Simulation summary

AuNbZrHf (space group P4mm), Au-197 Mossbauer data
functional: DFT-r2SCAN
quadrupole splitting (Au): -2.94 mm/s
field gradient Vzz (Au): -27.7 ×10²¹ V/m²
field gradient's asymmetry (Au): 0.00

AuYS2 (space group P6_3/mmc), Au-197 Mossbauer data
functional: r²SCAN+rVV10
quadrupole splitting (Au): -5.14 mm/s
field gradient Vzz (Au): -48.5 ×10²¹ V/m²
field gradient's asymmetry (Au): 0.00

CaAu (space group Pnma)
functional: DFT-r2SCAN
field gradient Vzz (Au): 13.2 ×10²¹ V/m²
field gradient's asymmetry (Au): 0.63

PtIr4 (space group I4/m), Ir-193 Mossbauer data
functional: DFT-r2SCAN
quadrupole splitting (Ir): -0.20 mm/s
field gradient Vzz (Ir): -1.26 ×10²¹ V/m²
field gradient's asymmetry (Ir): 0.25